Calculated properties

formula & symmetry & case & method & remark & specific surface energy [J/m²] \\
\hline
AlAgAu$_{4}$Mg$_{2}$ (11$\bar{2}$0) & #166 & film thickness 6.8 Å & DFT-PBEsol & - & 1.00 \\
AlCu$_{2}$Ag (110) & #99 & film thickness 4.3 Å & hybrid DFT (HSE06) & doubtful: it includes the strain energy of another functional's geometry & 1.11 \\
Mg8PdAu2 & Immm & (001) surface, 12.5 Å film & hybrid DFT (HSE06) & doubtful: it includes the strain energy of another functional's geometry & 0.95 \\
PdPtFe$_{3}$Mn (110) & #25 & film thickness 8.5 Å & DFT-PBEsol & doubtful & 2.36 \\
Bi3SbTe2 & C2/c & (010) surface, 20.9 Å film & DFT-PBEsol & - & 0.34 \\
Pt$_{4}$Ta (110) & #87 & film thickness 13.3 Å & DFT (r2SCAN) & - & 2.19 \\
PuBi & Fm-3m & (110) surface, 8.9 Å film & DFT-PBEsol & not the ground state & 0.99 \\
MnVZr$_{2}$Ge$_{2}$ (001) & #115 & film thickness 14.1 Å & PET-OMat-S (machine-learned potential) & - & 1.51 \\
Ga$_{2}$InP$_{2}$Sb (010) & #8 & film thickness 6.2 Å & PET-OMAD-S (machine-learned potential) & - & 0.67 \\
SnAu$_{3}$Ag (010) & #15 & film thickness 14.8 Å & optB88-vdW & doubtful: it includes the strain energy of another functional's geometry & 1.25 \\
Fe3Pt4Ni2 & C2/m & (100) surface, 7.8 Å film & r2SCAN+rVV10 & doubtful: it includes the strain energy of another functional's geometry & 2.49 \\
Sn$_{6}$Ni$_{4}$Y (100) & #121 & film thickness 10.1 Å & DFT (r2SCAN) & - & 0.86 \\
InCa$_{3}$N$_{3}$ (0001) & #176 & film thickness 7.5 Å & hybrid DFT (HSE06) & - & 0.55 \\
magnesium hafnate (10$\bar{1}$1) & #148 & film thickness 8.7 Å & SevenNet-l3i5 (machine-learned potential) & - & 1.40 \\
PdYMg$_{2}$ (001) & #63 & film thickness 16.5 Å & hybrid DFT (HSE06) & doubtful: it includes the strain energy of another functional's geometry & 0.96 \\
LaO$_{3}$ (001) & #63 & film thickness 4.2 Å & DFT-PBEsol & - & 0.53 \\